DFT results

When C16H12Cl2O2S [No. 2] is calculated with r²SCAN+rVV10, the electron effective mass at 17° from c* is 5.6 m0, the me* (19° from [1−10]) is 14 m0 and the me* (9° from [110]) is 34 m0. When Sr3Co2IrO9 [No. 5] is calculated with r²SCAN+U, the electron effective mass me* along the b direction is 0.51 m0 and the electron effective mass along the a axis is 33 m0. When MgCr3(SO4)3(SeO4)3 [No. 1] is calculated with r²SCAN+U, the effective electron mass at 16° to the c direction is 8.6 m0, the conduction-band effective mass at 16° from the a axis is 21 m0 and the me* at 10° from the (010) plane normal is 25 m0. When Ba2(BO3)I [P-3m1] is calculated with r2SCAN, the electron mass m* in the basal (ab) plane is 0.45 m0 and the electron effective mass me* along the c direction is 0.60 m0.